r2SCAN+rVV10 run on one Pd atom on free-standing graphene with a divacancy rebuilt as three pentagons and three heptagons, where it lands (remark: the spin state depends on the k-mesh) finished: Hirshfeld moment of Pd = 0.00 μB, net spin moment = 0 μB